DFT results

Task: estimate the DFT-r2SCAN result for Ag segregant at the Σ3 (111)[11̄0] STGB in bcc Mo (Mo substitutional site, 1.9 Å off the boundary plane, 1 solute/0.69 nm²) (remark: this method missed its lab check).
Answer: solute segregation energy, referenced to a substitutional site in bulk Mo (negative values favour segregation) -0.61 eV

Q: What does RPBE give for Sb at the Mo(001)/TiN(001) coincidence interface (areal solute density 1/0.79 nm⁻², commensurate 8:9 surface cells, θ = 45°, ε(TiN) = -0.7%, -0.7%) (remark: not checked against measurements; an idealized interface, with no sites tried inside the TiN)?
A: The lowest segregation energy, referenced to a substitutional site in bulk Mo (negative values favour segregation) is -1.41 eV.